{"formula": "RhPdAuIn2(0 0 1) surface", "sg": "Pmc21", "xc": "RPBE", "remark": "relaxed again to an a axis 12% longer than its try's", "Ead of H using RPBE [eV]": -0.16}
{"formula": "Ca2Hf3O8(2 0 1) surface", "sg": "P-1", "xc": "RPBE", "Ead of H using RPBE [eV]": 0.78}
{"formula": "Ti2RuPd2", "sg": "I4/mmm", "case": "(001) surface, slab: large", "xc": "RPBE", "Ead of H using RPBE [eV]": -0.05, "ΔE_OH* (RPBE) [eV]": 0.06, "RPBE-calculated ΔE_ads(H) − ΔE_ads(OH) [eV]": -0.11}
{"formula": "KTiO2(0001) surface", "sg": "R-3m", "xc": "RPBE", "Ead of H using RPBE [eV]": -0.04, "ΔE_OH* (RPBE) [eV]": -1.24, "RPBE-calculated ΔE_ads(H) − ΔE_ads(OH) [eV]": 1.20}